{"formula": "cyclo[CH(O)CHCHCHCH] adsorbed on Ru(0001)", "xc": "rev-vdW-DF2", "net Bader charge on the adsorbate [e]": -0.77, "work function change on adsorption (one adsorbate per 1.02 nm²) [eV]": -0.70, "highest harmonic wavenumber of the adsorbate [cm-1]": 3063}
{"formula": "low-density amorphous structure of InGaZnO4 at 4.75 grams per cubic centimetre", "case": "O atom (neighbours Ga at 1.91 Å (which has 4 O), Zn at 2.02 Å (4 O), In at 2.18 Å (4 O), In at 2.21 Å (5 O); 3.13 Å from the defect) at an O vacancy holding one H (charge 0; as H on metal; the missing O was bonded to 1 In, 1 Ga and 1 Zn; nearest metals In at 1.7 Å, Zn at 2.2 Å, Zn at 3.2 Å, In at 3.4 Å and Ga at 3.4 Å)", "xc": "HSE06 on r2SCAN geometries", "remark": "not checked against measurements; a learned potential made the glass; this form is never the stable one in HSE06", "isotropic ¹⁷O hyperfine coupling [MHz]": -63.9, "principal ¹⁷O hyperfine value (smallest in size) [MHz]": -52.7, "principal ¹⁷O hyperfine value (middle in size) [MHz]": -53.1, "principal ¹⁷O hyperfine value (largest in size) [MHz]": -86.0}